amorphous phase of Al$_{2}$SiO$_{5}$, reaction Si-O + H2 → Si-H + H-O of one molecule with one Si-O bond, a single Si–O bond of 1.57 Å picked for a low-lying TS, where the attacked Si has 4 O neighbours and the leaving O has 1 Si and 1 Al, inclined at 147° to the bond, at the TS / r2SCAN+rVV10 (remark: a learned potential made the glass; other bonds change too; the highest of 2 saddles; the attacked bond doesn't fully break) / Bader charge of the attacked Si: 3.15 e / Bader charge of the leaving O: -1.54 e / Bader charge of the molecule's attacking H: -0.68 e / Bader charge of the transferred H: 0.67 e
amorphous phase of MgSiO$_{3}$, reaction Si-O + H2 → Si-H + H-O of one molecule with one Si-O bond, activated complex, typical bond of 1.63 Å, Si bonded to 4 O, leaving O to 1 Si and 2 Mg at 117° and 125° to it / r2SCAN+rVV10 (remark: a learned potential made the glass; other bonds change too; the highest of 3 saddles; a higher saddle may lie on the way) / Bader charge of the attacked Si: 3.18 e / Bader charge of the leaving O: -1.54 e / Bader charge of the molecule's attacking H: -0.70 e / Bader charge of the transferred H: 0.64 e
a-SiOₓ (x = 1.75, Si$_{40}$O$_{70}$ model), reaction Si-Si + HCl → Si-Cl + H-Si of one molecule with one Si-Si bond, products, typical 2.29 Å Si–Si bond, attacked Si bonded to 3 O and 1 Si, the Si that leaves bonded to 3 O and 1 Si at 108°, 109° and 111° to the bond / r2SCAN+rVV10 (remark: the glass is a bond-switching model) / Bader charge of the attacked Si: 3.19 e / Bader charge of the leaving Si: 3.14 e / Bader charge of the molecule's Cl: -0.76 e / Bader charge of the transferred H: -0.67 e
amorphous SiC:H with a hydrogen content of 42 at.% (simulation cell Si$_{40}$C$_{44}$H$_{60}$), reaction Si-H + HBr → Si-Br + H2 of one molecule with one Si-H bond, at one 1.49 Å bond picked for a low transition state, with the attacked Si bonded to 1 H and 3 C, and the leaving H to 1 Si, with the molecule beside it, before it reacts / r2SCAN+rVV10 (remark: the glass is a bond-switching model) / Bader charge of the attacked Si: 2.72 e / Bader charge of the leaving H: -0.65 e / Bader charge of the molecule's Br: -0.23 e / Bader charge of the transferred H: 0.20 e
a-Si:H with 10 at.% H (H$_{12}$Si$_{108}$ model), reaction Si-H + HCl → Si-Cl + H2 of one molecule with one Si-H bond, at one 1.49 Å bond picked for a low transition state, with the attacked Si bonded to H at 1.49, Si at 2.34, Si at 2.36 and Si at 2.37 Å, and the leaving H to 1 Si, at the transition state / r2SCAN+rVV10 (remark: a learned potential made the glass; other bonds change too; the highest of 3 saddles; a higher saddle may lie on the way) / Bader charge of the attacked Si: -0.11 e / Bader charge of the leaving H: -0.02 e / Bader charge of the molecule's Cl: -0.76 e / Bader charge of the transferred H: -0.05 e
organosilica glass (SiCOH) with Si:CH3 = 3:1 (model composition Si$_{30}$C$_{10}$O$_{55}$H$_{30}$), reaction Si-CH3 + CH3OH → Si-OCH3 + CH4 of one molecule with one Si-CH3 bond, unreacted molecule beside one 1.83 Å bond chosen for a low-energy saddle point, where the attacked Si has 3 O and 1 C neighbours and the leaving C has 3 H and 1 Si, its other bonds lying at 108°, 112° and 113° to this one / r2SCAN+rVV10 (remark: the glass is a bond-switching model) / Bader charge of the attacked Si: 3.15 e / Bader charge of the leaving C: -0.75 e / Bader charge of the molecule's O: -1.18 e / Bader charge of the transferred H: 0.62 e
amorphous Si4O5N2, reaction Si-O + HBr → Si-Br + H-O of one molecule with one Si-O bond, at one 1.66 Å bond picked as typical, with the attacked Si bonded to 3 O and 1 N, and the leaving O to 2 Si at an angle of 93° to the bond, in the product / r2SCAN+rVV10 (remark: a learned potential made the glass; the attacked bond doesn't fully break) / Bader charge of the attacked Si: 3.12 e / Bader charge of the leaving O: -1.51 e / Bader charge of the molecule's Br: -0.69 e / Bader charge of the transferred H: 0.69 e
F-doped silicon oxide (SiOF) with 7 at.% F (amorphous Si$_{36}$F$_{8}$O$_{68}$ model), reaction Si-O + HBr → Si-Br + H-O of one molecule with one Si-O bond, product of attack on a representative 1.62 Å Si–O bond, attacked Si initially coordinated by 4 O, leaving O by 2 Si at 142° to that bond / r2SCAN+rVV10 (remark: the glass is a bond-switching model) / Bader charge of the attacked Si: 3.14 e / Bader charge of the leaving O: -1.47 e / Bader charge of the molecule's Br: -0.66 e / Bader charge of the transferred H: 0.66 e